Calculated properties

Crystal & Symmetry & Theory & Result & measured \\
\hline
ordered Hf$_{0.5}$Ti$_{0.5}$N & P4/mmm, tetragonal & r2SCAN & average linear thermal expansion coefficient at 100 K 3.1 10⁻⁶/K; average linear thermal expansion coefficient at 200 K 5.7 10⁻⁶/K; average linear thermal expansion coefficient at 300 K 7.0 10⁻⁶/K; average linear thermal expansion coefficient at 400 K 7.8 10⁻⁶/K; average linear thermal expansion coefficient at 500 K 8.2 10⁻⁶/K; average linear thermal expansion coefficient at 700 K 8.6 10⁻⁶/K & - \\
Ba$_{3}$Nb$_{2}$O$_{7}$ & I4/mmm, tetragonal & r2SCAN & average linear thermal expansion coefficient at 100 K 4.7 10⁻⁶/K; average linear thermal expansion coefficient at 200 K 7.4 10⁻⁶/K; average linear thermal expansion coefficient at 300 K 8.7 10⁻⁶/K; average linear thermal expansion coefficient at 400 K 9.4 10⁻⁶/K; average linear thermal expansion coefficient at 500 K 9.7 10⁻⁶/K; average linear thermal expansion coefficient at 700 K 10.1 10⁻⁶/K & - \\
post-perovskite calcium iridate & - & r2SCAN & average linear thermal expansion coefficient at 1000 K 9.8 10⁻⁶/K; average linear thermal expansion coefficient at 1300 K 9.9 10⁻⁶/K & - \\
Pd (palladium) & - & r2SCAN & average linear thermal expansion coefficient at 100 K 8.8 10⁻⁶/K; average linear thermal expansion coefficient at 200 K 11.4 10⁻⁶/K; average linear thermal expansion coefficient at 300 K 12.0 10⁻⁶/K; average linear thermal expansion coefficient at 400 K 12.2 10⁻⁶/K; average linear thermal expansion coefficient at 500 K 12.3 10⁻⁶/K; average linear thermal expansion coefficient at 700 K 12.4 10⁻⁶/K & linear thermal expansion coefficient 11.76 10⁻⁶/K (313 K, forged) \\